According to HSE06, Pb substituting for Cu in MgCu2SiSe4 [Pmn21] (1 in 8) has a calculated widest gap near the Fermi level of 1.628 eV and a calculated gap between filled and empty levels of 0.000 eV.
According to LDA, a neutral Ti vacancy (next to 3 C and 2 N) in Ti8C3N4 [C2/m] (30-atom cell, from the pure elements) (remark: doubtful: it includes the strain energy of another functional's geometry) has a defect formation energy of 6.04 eV.
At the r2SCAN level, a neutral vacancy on the Ge sublattice (V_Ge) (site 1 of 2) in germanium carbide [P2/m] (32-atom supercell, Ge-rich conditions) (remark: doubtful: it includes the strain energy of another functional's geometry) shows a defect formation energy of 2.61 eV.
According to PBEsol+D3(BJ), a free-standing 2D crystal of In2Si2Te5S (remark: doubtful) has an electron affinity of 4.55 eV.
At the MACE-MPA-0 (machine-learned potential) level, a W2Co3Ni3(10-10) slab [R32] (5.8 Å thin film) shows a surface energy of 2.59 J/m².
According to HSE06, Y2HfP3 [I4/mmm] has a calculated band gap of 0.00 eV.
According to BLYP, a neutral Sn vacancy in Ba4Sn2Bi5 [P-1] (33-atom cell) has a density of states within about 0.4 eV of the Fermi level of 0.476 states/eV per atom.
At the HSE06 level, a film with its surfaces parallel to the (100) planes of Pt5Ag6 (thickness ≈ 9 Å, indexed as {211} in the underlying cubic cell, Pd substituted for the outermost Pt) shows a calculated band gap of 0.00 eV.